Relaxed structures from a DFT study of an extra O atom in amorphous NbN

They can include metastable forms, forms that only their symmetry keeps from distorting, and reference structures, such as a clean host or a free molecule. Many lattices were held, and may come from another functional. Learned potentials proposed many of the starting structures, and made any amorphous part.

A cell of the glass with one added O atom (56 N, 56 Nb and 1 O atoms), relaxed in r2SCAN:
113
Lattice="10.9932 -0.1077 -0.0193 -0.1068 10.8594 -0.0556 -0.0187 -0.0556 10.9937" pbc="T T T"
Nb 8.655 3.67 0.304
N 1.369 5.189 0.325
N 7.672 10.006 0.338
N 1.768 8.292 0.418
N 10.579 10.165 0.373
Nb 5.617 3.139 0.669
N 8.066 5.72 0.652
N 5.771 7.943 0.736
N 9.118 1.702 0.995
Nb 10.665 8.169 0.971
N 5.859 1.034 1.158
N 3.245 3.257 1.172
N 3.78 10.124 1.475
N 5.272 5.138 1.566
Nb 1.489 10.464 1.62
Nb 5.992 9.854 1.678
N 0.808 1.528 1.843
Nb 0.898 3.609 1.807
N 10.034 4.361 1.764
Nb 2.032 6.585 1.818
Nb 9.069 10.695 1.86
N 7.292 3.269 2.041
Nb 3.936 1.414 2.12
Nb 9.13 6.192 2.28
N 9.056 8.503 2.291
Nb 4.866 7.054 2.429
N 0.089 7.097 2.666
Nb 3.704 4.428 2.8
N 3.033 7.867 3.093
N 7.383 10.64 3.145
Nb 6.534 1.706 3.246
Nb 9.104 3.104 3.168
Nb 6.534 4.665 3.364
N 1.813 5.205 3.482
N 7.476 6.493 3.493
N 5.649 8.675 3.563
N 1.679 10.298 3.648
O 3.09 2.497 3.774
N 0.153 3.14 3.83
Nb 10.673 8.883 3.795
Nb 3.764 9.643 3.759
N 4.823 0.572 3.908
Nb 0.378 1.106 3.929
Nb 7.737 8.585 3.884
N 4.824 5.89 4.183
N 5.725 3.2 4.57
Nb 0.105 6.197 4.641
Nb 8.773 0.333 4.797
Nb 2.832 6.802 4.814
Nb 1.877 3.682 4.996
N 9.434 7.618 4.978
N 1.094 7.988 5.229
Nb 8.282 5.824 5.372
N 10.55 10.363 5.374
Nb 4.561 1.789 5.516
Nb 10.164 3.002 5.729
Nb 5.537 8.104 5.729
Nb 1.686 10.263 5.728
N 3.624 8.992 5.849
N 7.228 9.436 5.841
Nb 4.961 4.782 5.898
N 0.951 1.848 5.959
Nb 7.301 2.731 5.99
N 0.586 4.733 6.171
N 3.19 0.606 6.511
N 3.459 3.435 6.48
N 6.515 6.327 6.535
N 8.949 1.438 6.654
N 8.681 4.202 6.706
N 3.664 6.42 6.679
Nb 10.634 8.062 6.742
N 5.966 1.208 6.86
Nb 10.638 0.275 7.472
Nb 7.731 7.984 7.51
Nb 7.577 -0.002 7.645
Nb 2.239 2.132 7.646
Nb 2.221 5.052 7.596
Nb 10.318 5.338 7.599
N 9.249 9.441 7.636
N 1.051 9.627 7.643
Nb 4.543 10.489 7.631
N 0.961 6.834 7.731
Nb 2.649 8.092 7.699
N 5.469 8.551 7.836
Nb 7.248 4.904 8.159
Nb 5.042 6.499 8.307
Nb 9.069 2.565 8.545
N 0.312 2.014 8.71
N 3.825 1.394 8.847
Nb 5.711 2.41 8.806
N 3.261 9.437 9.149
N 2.468 3.764 9.173
N 7.089 6.841 9.179
N 6.124 0.028 9.251
N 9.016 0.651 9.27
N 3.119 6.529 9.264
N 9.179 4.483 9.385
N 5.518 4.409 9.66
N 10.546 8.015 9.74
Nb 1.163 9.581 9.707
Nb 0.433 3.983 9.807
Nb 9.156 9.545 9.781
Nb 1.071 6.73 9.855
Nb 6.442 8.838 9.898
Nb 9.04 6.55 10.02
Nb 4.376 0.001 10.515
Nb 2.757 2.182 10.474
Nb 7.456 1.129 10.643
N 1.928 0.401 10.673
Nb 10.844 1.222 10.726
Nb 3.536 4.987 10.832
Nb 3.765 7.943 10.799
Nb 6.227 5.99 10.926

A cell of the glass after its guest was taken out (56 N and 56 Nb atoms), relaxed in r2SCAN:
112
Lattice="10.9932 -0.1077 -0.0193 -0.1068 10.8594 -0.0556 -0.0187 -0.0556 10.9937" pbc="T T T"
Nb 8.654 3.666 0.301
N 1.382 5.199 0.339
N 7.655 10.008 0.329
N 1.753 8.302 0.412
N 10.564 10.166 0.385
N 8.082 5.721 0.644
Nb 5.604 3.141 0.697
N 5.766 7.942 0.723
N 9.135 1.707 1.01
Nb 10.635 8.166 0.956
N 5.812 1.034 1.171
N 3.266 3.294 1.187
N 3.752 10.1 1.479
N 5.323 5.133 1.575
Nb 1.475 10.425 1.612
Nb 5.985 9.839 1.669
N 0.928 1.524 1.846
N 10.056 4.322 1.768
Nb 2.005 6.594 1.817
Nb 0.988 3.563 1.878
Nb 9.027 10.697 1.869
Nb 3.865 1.432 2.074
N 7.282 3.245 2.055
Nb 9.154 6.133 2.279
N 9.038 8.495 2.284
Nb 4.859 7.046 2.415
N 0.067 7.089 2.662
Nb 3.691 4.456 2.859
Nb 9.114 3.022 3.139
N 3.027 7.873 3.079
Nb 6.484 1.693 3.248
N 7.334 10.625 3.161
Nb 6.558 4.657 3.372
N 1.831 5.252 3.522
N 7.51 6.47 3.5
N 5.637 8.679 3.559
N 1.646 10.232 3.644
Nb 3.761 9.644 3.714
N 0.134 3.146 3.838
Nb 10.657 8.88 3.795
N 4.639 0.701 3.893
Nb 0.418 1.1 3.923
Nb 7.736 8.565 3.882
N 4.824 5.902 4.169
N 5.748 3.212 4.578
Nb 0.133 6.175 4.644
Nb 8.755 0.31 4.799
Nb 2.835 6.851 4.823
Nb 1.904 3.622 4.932
N 9.425 7.623 5.017
N 1.068 7.971 5.217
Nb 8.276 5.813 5.394
N 10.543 10.36 5.354
Nb 4.544 1.815 5.538
Nb 10.195 2.98 5.732
Nb 5.528 8.105 5.728
Nb 1.708 10.324 5.728
N 3.597 8.988 5.822
Nb 4.931 4.772 5.87
N 7.214 9.453 5.854
N 0.961 1.779 5.964
Nb 7.321 2.728 5.987
N 0.634 4.706 6.162
N 3.41 3.422 6.468
N 6.494 6.309 6.53
N 3.205 0.611 6.572
N 8.96 1.429 6.654
N 8.709 4.191 6.703
N 3.667 6.427 6.673
Nb 10.65 8.056 6.757
N 5.971 1.243 6.888
Nb 10.65 0.274 7.457
Nb 7.742 7.985 7.465
Nb 2.245 5.048 7.586
Nb 10.345 5.334 7.594
N 9.25 9.45 7.624
N 1.07 9.629 7.617
Nb 4.567 10.498 7.646
Nb 7.587 0.021 7.656
Nb 2.241 2.142 7.668
N 0.983 6.831 7.724
Nb 2.682 8.101 7.706
N 5.436 8.544 7.836
Nb 7.264 4.903 8.151
Nb 5.053 6.472 8.303
Nb 9.08 2.568 8.553
N 0.299 2.029 8.7
Nb 5.716 2.425 8.813
N 3.829 1.419 8.867
N 7.099 6.849 9.146
N 2.458 3.781 9.176
N 3.263 9.45 9.162
N 6.116 0.039 9.265
N 9.016 0.665 9.298
N 3.116 6.524 9.255
N 9.203 4.484 9.388
N 5.515 4.449 9.641
N 10.551 8.03 9.711
Nb 1.166 9.593 9.692
Nb 0.426 4.005 9.834
Nb 9.151 9.546 9.772
Nb 1.073 6.739 9.851
Nb 6.449 8.827 9.88
Nb 9.046 6.556 10.003
Nb 4.362 0.018 10.536
Nb 2.761 2.211 10.472
N 1.923 0.414 10.664
Nb 7.446 1.123 10.654
Nb 10.861 1.221 10.716
Nb 3.549 5.003 10.83
Nb 3.756 7.938 10.793
Nb 6.245 5.998 10.929

A cell of the glass after its guest was taken out (56 N and 56 Nb atoms), relaxed in r2SCAN:
112
Lattice="10.9932 -0.1077 -0.0193 -0.1068 10.8594 -0.0556 -0.0187 -0.0556 10.9937" pbc="T T T"
Nb 8.662 3.646 0.325
N 1.374 5.175 0.351
N 1.761 8.311 0.439
N 7.676 9.985 0.373
N 10.559 10.145 0.402
Nb 5.643 3.118 0.709
N 8.072 5.71 0.666
N 5.77 7.933 0.751
N 9.115 1.685 1.015
Nb 10.658 8.158 1.001
N 3.284 3.254 1.14
N 5.874 1.008 1.179
N 3.778 10.072 1.505
N 5.299 5.116 1.585
Nb 1.48 10.45 1.648
Nb 5.996 9.837 1.735
N 0.755 1.521 1.835
N 10.041 4.336 1.793
Nb 1.961 6.592 1.831
Nb 0.889 3.606 1.86
Nb 9.102 10.702 1.907
N 7.298 3.244 2.086
Nb 3.93 1.394 2.189
Nb 9.119 6.178 2.299
Nb 4.89 7.028 2.435
N 9.078 8.498 2.377
N 0.079 7.075 2.71
Nb 3.714 4.34 2.829
N 3.07 7.782 3.091
Nb 9.118 3.09 3.22
N 7.414 10.608 3.169
Nb 6.549 1.678 3.292
Nb 6.525 4.631 3.408
N 1.78 5.13 3.417
N 7.482 6.465 3.528
N 5.634 8.61 3.599
N 3.019 2.424 3.747
N 1.645 10.213 3.728
Nb 3.702 9.645 3.848
N 4.917 0.443 3.884
Nb 0.415 1.105 3.934
N 0.163 3.134 3.882
Nb 7.73 8.552 3.943
Nb 10.72 8.875 3.867
N 4.816 5.783 4.158
N 5.753 3.138 4.661
Nb 0.062 6.105 4.67
Nb 2.857 6.585 4.743
Nb 8.785 0.298 4.841
Nb 1.953 3.643 4.974
N 9.464 7.585 5.053
N 1.204 7.796 5.346
Nb 4.437 1.723 5.409
Nb 8.297 5.763 5.39
N 10.58 10.386 5.387
Nb 10.169 2.971 5.772
Nb 5.399 8.19 5.821
N 7.241 9.464 5.838
Nb 1.813 10.574 5.802
Nb 4.958 4.749 5.933
N 1.028 1.76 6.015
N 3.665 9.421 6.045
Nb 7.255 2.659 6.078
N 0.624 4.693 6.206
N 3.456 3.397 6.54
N 6.499 6.33 6.525
N 3.716 6.56 6.607
N 8.949 1.399 6.687
N 8.663 4.139 6.762
Nb 10.649 8.016 6.764
N 5.882 1.19 6.867
Nb 10.647 0.248 7.5
Nb 7.713 7.978 7.491
Nb 7.542 -0.028 7.644
Nb 2.272 5.072 7.638
Nb 10.329 5.293 7.614
Nb 2.513 8.125 7.57
N 9.248 9.416 7.64
N 1.041 9.629 7.578
Nb 2.265 2.137 7.667
Nb 4.466 10.597 7.664
N 0.948 6.784 7.792
N 5.548 8.619 7.881
Nb 7.208 4.89 8.176
Nb 5.02 6.583 8.311
Nb 9.064 2.548 8.573
N 0.273 2.038 8.723
N 3.786 1.341 8.843
Nb 5.697 2.376 8.842
N 3.24 9.394 9.127
N 2.511 3.758 9.213
N 3.132 6.524 9.245
N 7.08 6.829 9.179
N 6.101 0.031 9.298
N 8.995 0.622 9.282
N 9.183 4.472 9.413
N 5.492 4.356 9.731
Nb 1.193 9.575 9.7
Nb 0.468 3.959 9.806
N 10.561 7.996 9.756
Nb 9.159 9.518 9.794
Nb 1.106 6.72 9.889
Nb 6.439 8.83 9.922
Nb 9.029 6.54 10.023
Nb 2.762 2.157 10.513
Nb 4.355 -0.036 10.571
N 1.934 0.374 10.714
Nb 7.459 1.106 10.679
Nb 10.834 1.189 10.734
Nb 3.761 7.954 10.811
Nb 3.555 4.994 10.853
Nb 6.24 5.97 10.926

A cell of the glass with one added O atom (56 N, 56 Nb and 1 O atoms), relaxed in r2SCAN:
113
Lattice="10.9932 -0.1077 -0.0193 -0.1068 10.8594 -0.0556 -0.0187 -0.0556 10.9937" pbc="T T T"
Nb 6.263 6.038 -0.041
Nb 8.651 3.647 0.292
N 1.378 5.172 0.328
N 7.65 9.981 0.329
N 10.542 10.134 0.347
N 1.725 8.306 0.39
N 8.096 5.764 0.627
Nb 5.626 3.142 0.676
N 5.742 7.947 0.721
Nb 10.605 8.148 0.942
N 9.101 1.69 0.989
N 5.86 1.019 1.148
N 3.281 3.276 1.124
N 3.758 10.075 1.463
N 5.337 5.148 1.612
Nb 1.458 10.423 1.594
N 10.06 4.335 1.738
Nb 5.971 9.855 1.706
N 0.761 1.505 1.797
Nb 0.901 3.579 1.846
Nb 1.957 6.592 1.776
Nb 9.074 10.673 1.844
Nb 3.923 1.401 2.139
N 7.289 3.26 2.058
Nb 9.148 6.134 2.262
Nb 4.813 7.049 2.371
N 9.041 8.491 2.367
N 0.066 7.064 2.657
Nb 3.75 4.373 2.802
N 3.019 7.8 3.079
N 7.403 10.614 3.127
Nb 9.111 3.111 3.183
Nb 6.537 1.696 3.251
Nb 6.513 4.62 3.414
N 1.776 5.116 3.364
O 7.543 6.455 3.564
N 5.627 8.587 3.578
N 3.026 2.417 3.696
N 1.617 10.181 3.677
N 4.928 0.432 3.825
N 0.163 3.118 3.835
Nb 10.696 8.862 3.801
Nb 3.673 9.66 3.818
Nb 0.404 1.085 3.888
Nb 7.693 8.623 4.034
N 4.879 5.926 4.201
N 5.724 3.13 4.623
Nb 0.062 6.087 4.63
Nb 2.8 6.589 4.699
Nb 8.781 0.333 4.797
Nb 1.965 3.632 4.911
N 9.478 7.564 4.98
N 1.161 7.784 5.305
N 10.569 10.361 5.343
Nb 4.402 1.681 5.359
Nb 8.297 5.792 5.487
Nb 10.164 2.957 5.716
Nb 5.228 7.939 5.676
N 7.364 9.668 5.778
Nb 1.8 10.554 5.755
Nb 4.946 4.729 5.887
N 1.026 1.735 5.971
Nb 7.234 2.667 6.036
N 3.607 9.36 5.989
N 0.659 4.647 6.158
N 3.424 3.366 6.491
N 8.956 1.424 6.642
N 6.44 6.205 6.596
N 3.697 6.559 6.577
Nb 10.608 8.008 6.742
N 5.85 1.196 6.827
N 8.64 4.096 6.763
Nb 7.576 8.128 7.325
Nb 10.648 0.264 7.443
Nb 2.507 8.124 7.536
N 1.009 9.613 7.544
Nb 7.549 0.07 7.622
Nb 2.244 2.114 7.646
Nb 2.312 5.05 7.619
Nb 10.407 5.204 7.58
N 9.084 6.737 7.553
N 9.23 9.462 7.616
Nb 4.461 10.563 7.587
N 5.466 8.574 7.743
N 0.954 6.77 7.755
Nb 7.192 4.848 8.208
Nb 5.005 6.543 8.325
Nb 9.075 2.557 8.531
N 0.267 2.039 8.698
N 3.758 1.314 8.789
Nb 5.662 2.365 8.823
N 3.209 9.397 9.078
N 2.518 3.743 9.188
N 3.101 6.509 9.215
N 6.989 6.839 9.169
N 6.066 0.03 9.254
N 8.979 0.641 9.264
N 9.201 4.474 9.41
N 5.496 4.386 9.693
N 10.537 7.995 9.679
Nb 9.136 9.534 9.737
Nb 1.16 9.574 9.659
Nb 0.478 3.947 9.816
Nb 8.993 6.584 9.901
Nb 1.087 6.707 9.857
Nb 6.406 8.848 9.876
Nb 4.325 -0.055 10.521
Nb 2.77 2.147 10.493
N 1.92 0.368 10.675
Nb 7.441 1.11 10.653
Nb 10.821 1.191 10.699
Nb 3.543 4.979 10.798
Nb 3.739 7.932 10.768

A cell of the glass with one added O atom (56 N, 56 Nb and 1 O atoms), relaxed in r2SCAN:
113
Lattice="10.7725 -0.0124 0.027 -0.0096 11.2523 0.0553 0.0286 0.0574 11.0725" pbc="T T T"
Nb 7.583 0.533 0.289
N 7.396 7.513 0.33
Nb 3.097 1.161 0.45
Nb 5.83 6.078 0.646
O 7.654 5.067 0.679
Nb 2.977 5.754 0.669
N 10.135 6.553 0.667
Nb 2.902 9.417 0.741
N 1.63 4.334 0.822
Nb 10.724 11.175 0.849
N 7.287 2.487 1.199
Nb 5.185 2.914 1.204
N 9.835 3.547 1.212
N 1.936 7.532 1.159
N 1.231 1.513 1.506
N 9.204 0.693 1.84
Nb 8.383 6.852 2.023
Nb 0.095 8.395 1.953
N 1.312 10.164 2.019
N 6.654 10.912 2.005
Nb 0.125 5.142 2.123
N 4.501 6.466 2.166
N 3.899 1.583 2.354
Nb 8.166 3.968 2.479
Nb 2.295 3.079 2.582
Nb 8.436 9.898 2.567
Nb 4.821 10.981 2.601
N 3.84 9.214 2.693
Nb 10.431 2.242 2.881
N 5.736 3.776 3.024
Nb 7.59 1.28 3.072
Nb 2.763 7.454 3.125
N 7.421 8.296 3.217
N 1.925 5.27 3.295
N 10.184 6.813 3.267
Nb 4.031 4.943 3.649
N 7.449 5.703 3.584
Nb 5.841 7.052 3.783
N 10.053 9.407 3.759
N 9.99 4.103 3.867
Nb 0.888 10.805 3.88
Nb 4.842 2.049 4.248
N 8.074 10.897 4.522
N 3.046 3.175 4.622
N 10.522 1.095 4.709
N 4.996 11.263 4.729
N 6.926 2.148 4.809
Nb 9.14 5.745 4.832
Nb 3.698 9.479 4.815
Nb 6.619 4.202 4.893
Nb 0.24 7.918 4.855
Nb 1.364 4.567 5.196
N 5.407 8.425 5.205
Nb 8.272 8.838 5.199
N 2.384 11.182 5.247
Nb 9.086 2.717 5.333
N 2.281 7.823 5.296
N 5.208 5.618 5.471
Nb 1.52 1.893 5.566
Nb 6.805 0.415 5.894
N 10.766 6.084 6.114
Nb 3.964 7.079 6.247
Nb 9.611 11.008 6.163
N 8.1 4.493 6.416
Nb 4.269 3.767 6.479
N 7.558 7.438 6.479
N 10.107 8.97 6.48
Nb 1.53 9.729 6.617
Nb 4.112 0.415 6.71
N 0.174 3.235 6.68
N 2.615 5.204 6.828
N 8.468 1.404 6.958
N 3.707 9.408 7.01
Nb 5.941 8.932 7.135
N 0.604 0.334 7.318
N 3.085 2.219 7.371
Nb 1.296 6.703 7.56
Nb 9.784 4.816 7.721
Nb 6.868 5.912 7.693
N 5.888 10.965 7.761
Nb 7.318 3.041 7.875
Nb 8.88 8.099 7.998
N 5.08 7.267 8.146
N 5.496 4.252 8.153
Nb 10.09 1.887 8.33
Nb 1.737 3.754 8.279
N 1.27 8.698 8.493
Nb 7.867 11.089 8.601
Nb 2.125 0.874 8.728
N 10.248 6.632 8.782
Nb 3.33 8.558 8.953
N 8.031 4.684 9.071
Nb 10.623 10.309 9.067
Nb 4.441 2.766 9.25
N 10.61 3.763 9.332
Nb 4.324 5.662 9.317
N 8.102 1.692 9.514
N 2.434 6.447 9.644
Nb 6.21 8.13 9.817
Nb 4.98 10.918 9.758
N 0.245 0.868 9.946
N 2.482 2.565 9.958
N 2.856 10.719 10.119
Nb 8.731 6.272 10.202
Nb 0.762 7.541 10.262
N 6.942 10.18 10.298
Nb 8.523 3.333 10.67
N 4.536 8.845 10.74
N 5.25 1.406 10.779
N 4.763 4.395 10.905
Nb 8.68 9.184 10.878
N 0.084 9.376 10.938
Nb 0.609 2.85 10.978

A cell of the glass after its guest was taken out (56 N and 56 Nb atoms), relaxed in r2SCAN:
112
Lattice="10.7725 -0.0124 0.027 -0.0096 11.2523 0.0553 0.0286 0.0574 11.0725" pbc="T T T"
Nb 7.621 0.495 0.268
Nb 3.059 1.15 0.418
N 7.399 7.367 0.353
N 1.5 4.336 0.61
Nb 5.92 5.877 0.637
N 10.084 6.625 0.716
Nb 2.91 5.67 0.824
Nb 2.892 9.465 0.751
Nb 10.707 11.139 0.892
N 7.253 2.418 1.097
Nb 5.21 2.917 1.089
N 1.951 7.563 1.123
N 9.682 3.514 1.266
N 1.2 1.499 1.496
N 9.183 0.736 1.827
Nb 0.049 5.103 2.049
Nb 0.115 8.394 2.015
N 6.676 10.925 2.019
N 4.723 6.516 2.087
N 1.306 10.16 2.062
Nb 7.855 4.137 2.237
Nb 8.358 6.954 2.164
N 3.902 1.593 2.336
Nb 2.271 3.059 2.464
Nb 8.481 9.977 2.635
Nb 4.831 11.021 2.585
N 3.791 9.258 2.757
Nb 10.407 2.259 2.86
N 1.979 5.254 2.889
Nb 7.564 1.355 3.031
N 5.82 3.689 2.987
Nb 2.754 7.486 3.073
N 10.258 6.817 3.304
N 7.382 8.361 3.328
Nb 4.133 4.784 3.358
N 7.452 5.798 3.713
Nb 5.796 7.031 3.887
N 10.09 9.379 3.861
Nb 0.939 10.793 3.947
N 10.539 4.056 4.116
Nb 4.865 2.082 4.262
N 2.998 3.306 4.547
N 3.668 6.387 4.477
N 8.095 10.942 4.54
N 4.998 0.03 4.676
N 10.59 1.121 4.71
Nb 9.262 5.563 4.677
N 6.972 2.221 4.801
Nb 6.621 4.303 4.894
Nb 3.675 9.603 4.854
Nb 1.522 5.08 4.977
Nb 0.382 7.922 4.962
Nb 8.281 8.867 5.228
N 2.383 0.056 5.293
Nb 9.141 2.728 5.332
N 5.3 8.436 5.257
Nb 1.618 2.002 5.46
Nb 6.825 0.454 5.886
N 5.511 5.699 5.991
N 10.751 6.096 6.119
Nb 9.631 11.017 6.175
Nb 3.896 7.125 6.332
N 8.12 4.499 6.406
Nb 4.212 3.879 6.461
N 7.498 7.563 6.568
N 10.112 8.986 6.579
Nb 4.085 0.526 6.709
N 0.161 3.167 6.724
N 2.56 5.23 6.833
Nb 1.52 9.783 6.761
N 8.455 1.395 6.956
N 3.595 9.329 6.971
Nb 5.901 8.966 7.152
N 2.99 2.264 7.343
N 0.514 0.311 7.395
Nb 1.248 6.708 7.631
Nb 9.742 4.808 7.716
Nb 6.797 5.954 7.693
N 5.848 10.991 7.73
Nb 7.31 3.044 7.888
Nb 8.873 8.094 8.03
N 5.477 4.199 8.189
N 5.047 7.335 8.21
Nb 1.66 3.739 8.28
Nb 10.031 1.873 8.356
N 1.224 8.684 8.583
Nb 7.804 11.04 8.596
Nb 2.053 0.868 8.715
N 10.228 6.601 8.829
Nb 3.287 8.589 8.983
N 7.947 4.699 9.057
Nb 10.564 10.27 9.102
Nb 4.354 2.76 9.17
N 10.518 3.748 9.342
Nb 4.289 5.667 9.281
N 7.974 1.655 9.497
N 2.477 6.481 9.714
Nb 4.942 10.912 9.737
N 2.398 2.537 9.935
Nb 6.18 8.123 9.889
N 0.162 0.842 9.98
N 2.812 10.722 10.108
Nb 8.764 6.209 10.256
Nb 0.755 7.536 10.33
N 6.905 10.156 10.341
Nb 8.449 3.36 10.61
N 5.148 1.437 10.691
N 4.515 8.9 10.726
N 4.618 4.402 10.849
Nb 8.642 9.116 10.936
Nb 0.503 2.832 11
N 0.034 9.358 10.992

A cell of the glass after its guest was taken out (56 N and 56 Nb atoms), relaxed in r2SCAN:
112
Lattice="10.7725 -0.0124 0.027 -0.0096 11.2523 0.0553 0.0286 0.0574 11.0725" pbc="T T T"
Nb 7.601 0.51 0.274
N 7.404 7.349 0.324
Nb 3.085 1.158 0.447
Nb 3.012 5.761 0.585
Nb 5.919 5.852 0.67
N 10.126 6.587 0.703
N 1.639 4.366 0.794
Nb 2.908 9.43 0.758
Nb 10.732 11.173 0.866
N 7.271 2.437 1.126
Nb 5.229 2.937 1.118
N 1.947 7.537 1.131
N 9.749 3.581 1.288
N 1.246 1.519 1.519
N 9.219 0.742 1.831
Nb 0.111 8.409 1.964
N 1.33 10.165 2.039
N 6.668 10.946 2.019
Nb 0.128 5.132 2.14
N 4.568 6.477 2.065
Nb 8.374 6.928 2.114
Nb 7.886 4.132 2.248
N 3.929 1.61 2.342
Nb 2.333 3.103 2.563
Nb 8.476 9.981 2.601
Nb 4.832 11.002 2.594
N 3.874 9.206 2.701
Nb 10.449 2.281 2.879
Nb 7.611 1.355 3.043
N 5.749 3.763 3.006
Nb 2.787 7.435 3.073
N 1.985 5.287 3.249
N 10.225 6.813 3.282
N 7.41 8.372 3.261
Nb 4.083 4.965 3.592
N 7.432 5.801 3.679
Nb 5.821 7.103 3.752
N 10.065 9.39 3.784
Nb 0.874 10.817 3.898
N 10.348 4.054 4.074
Nb 4.867 2.065 4.254
N 3.076 3.208 4.602
N 8.104 10.924 4.55
N 5.006 0.034 4.67
N 10.548 1.125 4.727
Nb 9.207 5.6 4.717
N 6.962 2.186 4.811
Nb 3.693 9.501 4.814
Nb 6.654 4.241 4.866
Nb 0.259 7.902 4.873
Nb 1.425 4.575 5.149
N 2.309 7.817 5.215
N 5.376 8.424 5.222
Nb 8.236 8.849 5.219
Nb 9.097 2.715 5.332
N 2.379 11.186 5.257
N 5.194 5.602 5.474
Nb 1.564 1.905 5.591
Nb 6.822 0.425 5.902
N 10.753 6.074 6.103
Nb 3.952 7.07 6.226
Nb 9.621 11.002 6.189
N 8.097 4.521 6.409
Nb 4.201 3.794 6.49
N 7.514 7.489 6.541
N 10.086 8.949 6.489
Nb 1.506 9.737 6.63
Nb 4.111 0.407 6.71
N 0.201 3.219 6.737
N 2.619 5.221 6.903
N 8.471 1.417 6.959
N 3.68 9.405 7
Nb 5.923 8.929 7.156
N 0.59 0.317 7.342
N 3.03 2.208 7.372
Nb 1.268 6.704 7.566
Nb 9.772 4.806 7.71
Nb 6.852 5.919 7.723
N 5.886 10.969 7.771
Nb 7.347 3.025 7.93
Nb 8.87 8.104 8.031
N 5.525 4.184 8.073
N 5.049 7.267 8.144
Nb 1.701 3.744 8.318
Nb 10.082 1.878 8.355
N 1.244 8.707 8.514
Nb 7.84 11.052 8.603
Nb 2.1 0.855 8.734
N 10.241 6.617 8.787
Nb 3.311 8.569 8.938
N 7.995 4.693 9.071
Nb 10.601 10.298 9.095
Nb 4.406 2.703 9.174
Nb 4.253 5.586 9.186
N 10.565 3.765 9.373
N 8.043 1.661 9.507
N 2.409 6.441 9.628
Nb 4.976 10.878 9.772
Nb 6.169 8.055 9.867
N 0.222 0.866 9.968
N 2.451 2.537 9.966
N 2.843 10.718 10.139
Nb 8.79 6.213 10.235
Nb 0.755 7.545 10.28
N 6.927 10.133 10.33
Nb 8.522 3.355 10.639
N 5.221 1.413 10.714
N 4.518 8.844 10.709
N 4.709 4.385 10.8
Nb 8.649 9.119 10.906
Nb 0.589 2.883 11.043
N 0.05 9.37 10.965

A cell of the glass after its guest was taken out (56 N and 56 Nb atoms), relaxed in r2SCAN:
112
Lattice="10.7725 -0.0124 0.027 -0.0096 11.2523 0.0553 0.0286 0.0574 11.0725" pbc="T T T"
Nb 7.616 0.5 0.272
N 7.402 7.367 0.345
Nb 3.061 1.146 0.428
N 1.515 4.318 0.649
Nb 5.929 5.863 0.604
N 10.088 6.628 0.723
Nb 2.924 5.675 0.805
Nb 2.904 9.456 0.75
Nb 10.711 11.144 0.892
N 7.252 2.428 1.093
Nb 5.206 2.913 1.091
N 1.95 7.559 1.117
N 9.685 3.524 1.264
N 1.198 1.498 1.51
N 9.181 0.751 1.82
N 4.709 6.469 2.048
Nb 0.113 8.401 2.011
N 6.675 10.938 2.025
Nb 0.05 5.108 2.062
N 1.319 10.16 2.057
Nb 7.85 4.148 2.229
Nb 8.36 6.97 2.162
N 3.903 1.591 2.345
Nb 2.272 3.064 2.455
Nb 8.493 9.998 2.636
Nb 4.834 11.018 2.602
N 3.815 9.236 2.757
Nb 10.401 2.268 2.863
N 1.976 5.257 2.926
Nb 7.562 1.372 3.034
N 5.819 3.686 2.991
Nb 2.741 7.48 3.071
N 10.251 6.83 3.306
N 7.378 8.387 3.309
Nb 4.129 4.777 3.388
N 7.431 5.819 3.698
Nb 5.784 7.061 3.843
N 10.096 9.385 3.865
Nb 0.938 10.797 3.938
N 10.48 4.065 4.108
Nb 4.872 2.082 4.279
N 3.736 6.436 4.442
N 8.098 10.954 4.54
N 3.013 3.298 4.556
N 4.989 0.027 4.687
N 10.592 1.13 4.711
Nb 9.234 5.589 4.682
N 6.971 2.234 4.816
Nb 6.613 4.328 4.886
Nb 3.666 9.591 4.856
Nb 1.468 5.007 4.964
Nb 0.379 7.923 4.964
Nb 8.275 8.873 5.222
N 2.382 0.042 5.287
Nb 9.117 2.735 5.328
N 5.302 8.431 5.259
Nb 1.623 1.993 5.472
Nb 6.828 0.448 5.89
N 5.497 5.676 6.019
N 10.74 6.1 6.114
Nb 9.634 11.021 6.17
Nb 3.9 7.11 6.328
N 8.111 4.5 6.407
Nb 4.194 3.902 6.49
N 7.504 7.555 6.559
N 10.116 8.993 6.582
Nb 4.082 0.512 6.713
N 0.173 3.186 6.718
N 2.533 5.231 6.801
Nb 1.52 9.78 6.761
N 8.46 1.396 6.957
N 3.597 9.325 6.976
Nb 5.903 8.961 7.145
N 0.518 0.316 7.389
N 2.989 2.257 7.351
Nb 1.245 6.707 7.629
Nb 9.741 4.812 7.716
Nb 6.806 5.95 7.694
N 5.85 10.983 7.731
Nb 7.324 3.036 7.902
Nb 8.875 8.092 8.024
N 5.499 4.175 8.193
N 5.053 7.329 8.21
Nb 1.66 3.739 8.285
Nb 10.038 1.879 8.355
N 1.228 8.682 8.583
Nb 7.808 11.037 8.599
Nb 2.052 0.868 8.719
N 10.227 6.605 8.826
Nb 3.289 8.576 8.984
N 7.951 4.704 9.062
Nb 10.566 10.274 9.101
Nb 4.355 2.748 9.173
N 10.522 3.757 9.348
Nb 4.29 5.656 9.264
N 7.978 1.652 9.499
N 2.467 6.459 9.715
Nb 4.942 10.912 9.733
N 2.401 2.535 9.943
Nb 6.188 8.128 9.878
N 0.162 0.842 9.977
N 2.817 10.717 10.112
Nb 8.776 6.209 10.262
Nb 0.757 7.535 10.325
N 6.907 10.159 10.342
Nb 8.454 3.362 10.611
N 5.151 1.425 10.699
N 4.523 8.893 10.725
N 4.614 4.385 10.842
Nb 8.644 9.119 10.935
Nb 0.513 2.824 10.998
N 0.031 9.358 10.992
